Simulation summary

compound & symmetry & case & method & substitution energy [eV] \\
\hline
ScMoNi$_{6}$ & Pmm2 & Cr$_{\mathrm{Mo}}$, sublattice concentration 1/4 & DFT-PBEsol & 0.64 \\